Calculated properties

cubic Y2O3 (Ia-3), vacancy of O next to a vacancy of O, charge +1, spin 1/2, about C2 symmetry, nucleus: Y with 5 O at 2.22 to 2.32 Å, 4.19 Å from the atom with the most spin, mean of 2 alike | hybrid DFT (HSE06) (remark: hardly checked against measurements for such a metal; the orbital term is left out, and may be large; the isotropic part lacks core polarization) | isotropic part of the ⁸⁹Y hyperfine tensor: -37.8 MHz | ⁸⁹Y dipolar hyperfine coupling constant T (A∥ = A$_{iso}$ + 2T): -2.26 MHz